Simulation summary

We ran B2GP-PLYP-D3(BJ)//ωB97X-D3(BJ) on the dissociation of gaseous LuCl into Lu and Cl atoms (remark: not checked against measurements; includes a large, rough spin-orbit shift; an atom's spin-orbit lowering may be too small) and found that its BDE(0 K) is 5.72 eV.
We ran r²SCAN on an O atom (bonded to 3 Ga; 2.85 Å from the defect) at interstitial H (charge +1; as a hydroxyl; nearest metals Ga at 2.4 Å, Ga at 2.5 Å, Ga at 3.0 Å, Ga at 3.3 Å and Ga at 3.4 Å) in Ga2O3 (amorphous) (remark: such values missed their lab check; a learned potential made the glass) and found that its oxygen-17 quadrupolar coupling C_Q is 6.39 MHz and its electric-field-gradient (EFG) asymmetry η is 0.24.
When an interstitial H2O (molecular or as 2 OH) in a-In-Ga-Zn-O with In:Ga:Zn = 2:1:3 (at a site beside a void where it rests at charge 0 as two hydroxyls, with O bonded to Zn at 2.03 Å, Zn at 2.23 Å, In at 2.27 Å, and O bonded to Ga at 1.89 Å, Zn at 1.99 Å, Zn at 2.20 Å, Fermi level at the conduction band minimum, against water vapour) is calculated with DD-PBE0 (remark: a learned potential made the glass; not checked against measurements, and a related check on crystals missed; without dispersion; one site in one model; includes a lasting rearrangement of the glass), the E_form, charge state 0 is -1.32 eV.
When orthorhombic Ge8 Ni5 Sc9 [Immm, No. 71] (structure optimized with r2SCAN, axes chosen so that c > b > a) is calculated with r²SCAN + Boltzmann transport with a constant mean free path (remark: not checked against measurements), the orbital magnetoresistance with the field perpendicular to the current (three-axis average, field × mean free path = 100 T nm) is 2.4 %, the orbital magnetoresistance with the field perpendicular to the current (three-axis average, field × mean free path = 1000 T nm) is 65 %, the three-axis-averaged longitudinal orbital magnetoresistance at Bλ = 100 T·nm is 1.1 % and the three-axis-averaged longitudinal orbital magnetoresistance at Bλ = 1000 T·nm is 22 %.
We ran r²SCAN+rVV10//rev-vdW-DF2 on cyclo[CCH2CHCHCHCHCH2CH]* to cyclo[CCH2CHCHCHCHCHCH]* + H* over Al-terminated θ-CuAl2(001) (remark: not checked against measurements) and found that its reaction energy E_rxn, non-interacting separate adsorbates is 0.30 eV.
When a ligand-exchange intermediate for TiF4(g) + BH3(g) → TiHF3(g) + BH2F(g) (spin singlet, original and newly formed bonds coexisting) is calculated with ωB97M-V//ωB97X-D3(BJ) (remark: not checked against measurements), the enthalpy minus the summed enthalpies of the isolated reactants, all at 298 K is -36.3 kJ/mol.
When the Σ43 (556)[1-10] symmetric tilt grain boundary in bcc Mo is calculated with PBEsol (remark: the same calculation in r2SCAN missed its lab check), the interfacial energy of the grain boundary is 2.018 J/m2.
We ran r²SCAN+rVV10//rev-vdW-DF2 on cyclo[CH2CH2CH2CH2CH] adsorbate on the Si-terminated (10-12) surface of NbSi2 (remark: the same calculation in rev-vdW-DF2 missed its lab check) and found that its formation energy relative to CH4(g) and H2(g) is 3.47 eV.
When an O atom (neighbours Ga at 1.91 Å (which has 4 O), Ga at 1.92 Å (4 O), In at 2.12 Å (5 O); 1.93 Å from the defect) at an O vacancy (charge +1; the missing O was bonded to 1 In and 2 Ga; nearest metals Ga at 1.6 Å, Ga at 1.7 Å, In at 2.6 Å, Ga at 3.3 Å and In at 3.7 Å) in amorphous In-Ga oxide (In:Ga = 1:5) is calculated with r²SCAN (remark: not checked against measurements; a learned potential made the glass; this form is never the stable one in HSE06), the contact hyperfine parameter for O-17 is -81.0 MHz, the ¹⁷O hyperfine tensor eigenvalue closest to zero is -71.7 MHz, the intermediate-magnitude principal value of the ¹⁷O hyperfine tensor is -71.9 MHz and the principal ¹⁷O HFCC (largest in magnitude) is -99.3 MHz.
We ran PBEsol on Y-substituted polar orthorhombic Hf0.5Zr0.5O2 with Y on 12.5% of cation sites and 3.12% of the O sites vacant to compensate it ((001) thin film under -2% epitaxial strain, equal biaxial, one Hf14Zr14Y4O62 SQS supercell, single-domain, Cartesian 1 along the longest lattice vector of the polar cell, 3 along +P with fluorite as the zero of polarization) (remark: not checked against measurements) and found that its C44 is 69 GPa, its C55 is 68 GPa and its C66 is 102 GPa.
When antipolar orthorhombic (Pbca) ZrO2 with Y on 12.5% of the cation sites, Ti on 6.25% of the cation sites and compensating vacancies on 3.12% of the O sites (stress-free, one quasi-random Zr26Y4Ti2O62 cell) is calculated with LDA (remark: not checked against measurements; the polar phase is strongly distorted), the relative energy with respect to the ferroelectric Pca2_1 phase is 2.6 meV per formula unit.
We ran ωB97X-D3(BJ) on gaseous SnOF2⁻ (doublet, anion of: difluorooxotin) and found that its zero point energy (ZPE) is 0.127 eV.
When the reaction N-H* + MoO2Cl2 → N-MoO2Cl* + HCl (first ligand exchange) on TiN(111), with a full layer of NH in the places of the next N (surface cell area 0.93 nm²) is calculated with RPBE//r²SCAN+rVV10 (remark: not checked against measurements), the reaction energy ΔE, separated reactants → separated products, at the most favorable site found is -0.10 eV.
When a Cl atom (in AlClHO; bonded to Al) of the adsorbed product of the step O-AlCl2* + H2O → O-AlCl(OH)* + HCl (earlier: AlCl3 monomer binds at O-H and loses Cl as HCl) on amorphous InGaZnO4 with 6.9 OH groups/nm² (coverage = 0.86/nm2) is calculated with r²SCAN+rVV10 (remark: one small patch, and a learned potential made the glass; the surface is metastable, as it has a lower form; the product may have lower forms), the Cl-Al bond distance is 2.11 Å and the height along the surface normal, measured from the adsorbate-free slab's topmost heavy atom is 2.6 Å.
When a bilayer of PtSSe (S-Pt-Se from the bottom) on H-MoTe2 sliding from AbA BaC to AbA CbA stacking (stacking order: bottom → top, anions: uppercase, in-plane lattices: strained to match) is calculated with LDA (remark: not checked against measurements), the lattice constant a is 3.526 Å, the change in electrostatic potential difference across the slab (vacuum above minus vacuum below) is -183.9 mV, the 2D switchable OOP polarization (half the absolute change in dipole moment per area) is 0.814 pC/m, the sliding barrier (out of AbA CbA stacking) is 33.63 meV per unit cell, the sliding barrier per area (out of AbA CbA stacking) is 3.123 meV/Å² and the interlayer sliding barrier starting from the AbA BaC configuration is 29.39 meV per unit cell.
We ran ωB97M-V//ωB97X-D3(BJ) on gaseous SeCl(SH) (name: chloro(sulfanyl)selenium) and found that its ΔE_relax (cation, neutral geometry → cation geometry) is -0.37 eV and its ΔE_relax (anion, neutral geometry → anion geometry) is -1.39 eV.
We ran transition-state theory on r²SCAN+rVV10 on one NH3 molecule in densified SiO2 glass (bottleneck of one cell, ring = 8 Si + 8 O, d(bottleneck center–nearest atom) = 1.74 Å in the unperturbed host, guest–host d_min = 1.82 Å for H···O) (remark: not checked against measurements; the glass is a bond-switching model; may hold only below about 10^5 Pa; one of the path's saddles is unconfirmed, so the barrier may be too low; a lower path may be missing; uncertain by an order of magnitude or more; a real film may be far more permeable) and found that its common logarithm of that cell's permeation coefficient in mol/(m s Pa) for a dilute gas at 25 °C is -34.4.
When dissociative ionization of gaseous PdOCl into PdO + Cl⁺ + 2 e⁻ by electron impact is calculated with CCSD(T)//ωB97X-D3(BJ) (remark: not checked against measurements), the thermodynamic threshold energy at 0 K is 16.02 eV.
When H bound to a monovacancy in hexagonal Ru [P63/mmc, No. 194] (vacancy creation plus H insertion from a H2 gas reservoir, H–Ru coordination number 3) is calculated with RPBE on rescaled r²SCAN geometries (remark: not checked against measurements), the solution energy E_sol excluding zero-point energy is 2.59 eV and the dissolution energy with r2SCAN zero-point correction is 2.63 eV.
When gaseous SnF3(OH)⁻ (doublet, anion of: trifluoro(hydroxo)tin) is calculated with ωB97X-D3(BJ), the maximum F-Sn-O angle is 104 deg.
When the reaction [C5H7O2]* + HfCl4 → Cl* + [C5H7O2]HfCl3 at a full inhibitor layer of acetylacetone (enol) (bound by Hacac + NH2* → C5H7O2* + NH3; 3.4 per nm²) on a-Si3N4 with 4.3 NH2/nm² and 4.3 NH/nm² (1.16 nm² surface unit cell, gas-phase pressure of 10 Pa) is calculated with transition-state theory on HSE06-D3(BJ)//r²SCAN+rVV10 (remark: not checked against measurements; its edge-sharing tetrahedra may be unusually reactive; one patch of a glass that a learned potential made; the slab has a lower form; with estimated vibrations), the log10 of the net turnover frequency in s⁻¹ at 150 °C, neglecting competing reactions is -26.9, the log10 of the net turnover frequency in s⁻¹ at 250 °C, neglecting competing reactions is -19.8 and the log10 of the net turnover frequency in s⁻¹ at 350 °C, neglecting competing reactions is -16.8.
When hexagonal Ga1 Pt1 Zr1 [P-62m, No. 189] is calculated with r²SCAN, the lattice parameter a is 7.128 Å and the unit-cell parameter c is 3.601 Å.
We ran HSE06 on N on S's site beside N on S's site in the same plane in free-standing monolayer 2H-MoS2 (remark: such values missed their lab check) and found that its trap level E_t − E_v (+1/0) is -0.06 eV, its trap depth E_c − E_t (+1/0) is 2.29 eV, its defect level ε(+1/0) with respect to the vacuum level is -6.44 eV, its trap level E_t − E_v (0/-1) is 1.17 eV, its trap depth E_c − E_t (0/-1) is 1.05 eV and its defect level ε(0/-1) with respect to the vacuum level is -5.20 eV.
When decomposition of surface-bound SiCl3OH to SiCl3* and OH* on Ru/Si-terminated CsCl-type RuSi (110) is calculated with r²SCAN+rVV10//rev-vdW-DF2 (remark: the same calculation in rev-vdW-DF2 missed its lab check; DFT didn't follow the whole path), the forward activation barrier from the adsorbed reactant is 0.84 eV and the TS energy vs. gas-phase reactant is 0.12 eV.
When the gas-phase dissociation BCl2(NEtMe) → BCl(NEtMe) + Cl is calculated with CCSD(T)//ωB97X-D3(BJ) (remark: not checked against measurements), the BDE(0 K) is 5.13 eV.
When the gas-phase DEA process e⁻ + Pd(PF3) → Pd + PF3⁻ is calculated with PBE0-D3(BJ)//ωB97X-D3(BJ) (remark: not checked against measurements), the thermodynamic threshold energy at 0 K is 2.25 eV.
When hydrogen in an interstitial position in CuAu-I ordered InGaAs2 (In and Ga in alternate (001) planes (the real alloy is mostly random), charge +1, Cs symmetry, local vibrational mode: the 2nd highest of 3, a bend or wag of H across its bond to As) is calculated with r²SCAN (remark: less sure, as it changed much in a smaller cell), the harmonic frequency is 464 cm^-1 and the harmonic wavenumber with deuterium substituted for the hydrogen atom of the defect is 338 cm^-1.
We ran HSE06 band edges on the r²SCAN+rVV10 line-up on FE BaTiO3 (tetragonal, P4mm, (001) orientation) contacted on both sides by TiN(001) electrodes shorted together (17 cation planes thick, ending in TiO2, rock-salt TiN strained to fit the film, abrupt single-domain model) (remark: this method missed its lab check; the electrode is strained by up to 6.1%; carriers spilled into the film in r2SCAN+rVV10, so barriers and fields reflect a pinned band edge, not the interface) and found that its conduction-band offset from the electrode Fermi level (P away from the interface) is 0.33 eV, its φ_Bn at the interface where P points from the film into the electrode is 0.14 eV, its hole SBH at the interface on the tail side of the polarization vector is 3.00 eV and its hole barrier Φ_h at the interface with positive bound polarization charge is 3.18 eV.
We ran PBEsol (partly with r²SCAN force constants) + T-matrix on an indium-for-boron substitution in cubic BP (charge-neutral) (remark: not checked against measurements; from a small supercell, whose images affect the defect strongly) and found that its resonance frequency for phonon scattering is 3.3 THz.
When an isolated pair of neutral In and Xe atoms (lowest electronic state found, relative to the separate atoms) is calculated with scalar-relativistic Hartree-Fock (remark: not checked against measurements), the interatomic potential energy U(r) at r = 1.4 Å is 65.34 eV, the interatomic potential energy U(r) at r = 1.5 Å is 46.45 eV, the interatomic potential energy U(r) at r = 1.6 Å is 33.42 eV, the interatomic potential energy U(r) at r = 1.8 Å is 17.70 eV, the interatomic potential energy U(r) at r = 2 Å is 9.591 eV and the interatomic potential energy U(r) at r = 2.2 Å is 5.322 eV.
When a vacancy of O next to a vacancy of O in HfSiO4 [I41/amd] (charge +1, spin 1/2, about C2v symmetry, nucleus: O with 1 Si at 1.66 Å and 2 Hf at 2.13 to 2.28 Å, 1.66 Å from the atom with the most spin, mean of 2 alike) is calculated with r²SCAN on HSE06 geometries, the electric quadrupole interaction constant eQV_zz/h of O-17 is -2.62 MHz and the atomic spin population (Voronoi partitioning) is 0.034 electrons.
We ran PBE0-D3(BJ)/SMD//B3LYP-D4 on the bond-breaking attack of two HF on the Si–Si bond of the Si model cluster Si(SiH3)F2-SiH3 in water (3 more waters included explicitly, 1 mol dm⁻³ etchant with its components already associated, proceeds associatively, not by the lowest path found) (remark: this method missed its lab check; the vibrations don't confirm a saddle) and found that its Gibbs energy of activation at 25 °C taken as the largest increase from the reactants or any preceding minimum is 94.7 kJ/mol.